DFT results

Q: What does r2SCAN+rVV10 give for a surface O atom (bonded to 2 H and 2 La; donating an H bond to F, donating an H bond to O; 0.2 Å above the adsorbate-free surface's top heavy atom) beside intact adsorbed MoF6 on La2O3(0001) (hexagonal, hydroxylated, 10.0 OH/nm²) (adsorbed at an areal density of 0.83/nm²) (remark: one of several forms of this termination; the surface is metastable, as it has a lower form; a bond of the surface opens)?
A: The minimum O–H bond length is 0.97 angstrom, the maximum O–H bond length is 1.02 angstrom, the minimum O–La bond length is 2.60 angstrom, the maximum O–La bond length is 2.83 angstrom, the H···O distance of the donated hydrogen bond is 1.53 angstrom and the H···F distance of the donated hydrogen bond is 1.86 angstrom.

Q: What does r2SCAN+rVV10 give for a surface O atom (bonded to 2 H and Ta; donating an H bond to O; 2.3 Å below the adsorbate-free surface's top heavy atom) beside the adsorbed product of the step O-Zr(C5H5)(NMe2)2* + H2O → O-Zr(C5H5)(NMe2)(OH)* + HNMe2 (earlier: ZrCp(NMe2)3 binds at O-H and loses NMe2 as HNMe2) on am-Ta2O5 with a surface OH concentration of 4.7 per nm² (adsorbed at an areal density of 0.79/nm²) (remark: one small patch, and a learned potential made the glass; the surface is metastable, as it has a lower form; the product may have lower forms)?
A: The minimum O–H bond length is 0.97 angstrom, the maximum O–H bond length is 0.98 angstrom, the length of the O–Ta bond is 2.35 angstrom and the H···O distance of the donated hydrogen bond is 2.24 angstrom.